Simulation summary

HSE06 (partly with r2SCAN force constants) + T-matrix and Boltzmann transport run on 3C-SiC in F4̄3m, cubic, W-for-Si substitution, defect charge +1, spin moment 1 μB, 1×10²⁰ defects per cm³, phonon-electron scattering not included (remark: the same calculation in r2SCAN missed its lab check on dopants that give free carriers; the defect's scattering is probably a little low; leaves out scattering by the defect's spin or reorientation; from a small supercell, whose images affect the defect strongly; the force constants are rough) finished: lattice thermal conductivity at 300 K (with only the defect's force-constant change) = 278 W/(m K)
PBEsol (partly with r2SCAN force constants) + T-matrix and Boltzmann transport run on GaInZnO₄ in R3m, rhombohedral, Y-for-Ga substitution, ordered structure, neutral charge state, defect concentration 1×10²⁰ cm⁻³ (remark: the same calculation in r2SCAN missed its lab check; the real, disordered material conducts heat much less well) finished: lattice thermal conductivity at 300 K (along c) = 15.8 W/(m K)